DFT results

Ba2BiVO6 (Cmc21) by r2SCAN meta-GGA -> mean onsite force constant of the barium atoms 101 N/m, mean onsite force constant of the bismuth atoms 232 N/m, mean onsite force constant of the vanadium atoms 806 N/m, mean onsite force constant of the oxygen atoms 185 N/m
tetragonal Cs2SrV4O12 (P4/mmm) by r2SCAN meta-GGA -> mean onsite force constant of the cesium atoms 35 N/m, mean onsite force constant of the strontium atoms 88 N/m, mean onsite force constant of the vanadium atoms 801 N/m, mean onsite force constant of the oxygen atoms 254 N/m
monoclinic AsOF (Cc) by r2SCAN+rVV10 -> mean onsite force constant of the arsenic atoms 399 N/m, mean onsite force constant of the oxygen atoms 257 N/m, mean onsite force constant of the fluorine atoms 125 N/m
CaZn2Sb2 (P-3m1) by r2SCAN+rVV10 -> mean onsite force constant of the calcium atoms 56 N/m, mean onsite force constant of the zinc atoms 64 N/m, mean onsite force constant of the antimony atoms 115 N/m
cubic Mn15O20Br6 (Fm-3m) by r2SCAN+U -> mean onsite force constant of the manganese atoms 303 N/m, mean onsite force constant of the oxygen atoms 226 N/m, mean onsite force constant of the bromine atoms 66 N/m
PrOBr (P4/nmm) by r2SCAN+rVV10 -> mean onsite force constant of the praseodymium atoms 197 N/m, mean onsite force constant of the oxygen atoms 164 N/m, mean onsite force constant of the bromine atoms 61 N/m
wurtz-stannite Li2CdSnS4 by r2SCAN meta-GGA -> mean onsite force constant of the lithium atoms 47 N/m, mean onsite force constant of the cadmium atoms 92 N/m, mean onsite force constant of the tin atoms 242 N/m, mean onsite force constant of the sulfur atoms 123 N/m
hexagonal CaCuSb (P63/mmc) by r2SCAN meta-GGA -> mean onsite force constant of the calcium atoms 56 N/m, mean onsite force constant of the copper atoms 75 N/m, mean onsite force constant of the antimony atoms 124 N/m
CsCl-type VMn by r2SCAN meta-GGA -> mean onsite force constant of the vanadium atoms 176 N/m, mean onsite force constant of the manganese atoms 141 N/m
triclinic Gd2W2O9 (P-1) by r2SCAN meta-GGA -> mean onsite force constant of the gadolinium atoms 173 N/m, mean onsite force constant of the tungsten atoms 817 N/m, mean onsite force constant of the oxygen atoms 249 N/m
Sr4OI6 (P63mc) by r2SCAN+rVV10 -> mean onsite force constant of the strontium atoms 68 N/m, mean onsite force constant of the oxygen atoms 105 N/m, mean onsite force constant of the iodine atoms 45 N/m
tetragonal TlCl2 (I41/a) by r2SCAN+rVV10 -> mean onsite force constant of the thallium atoms 92 N/m, mean onsite force constant of the chlorine atoms 59 N/m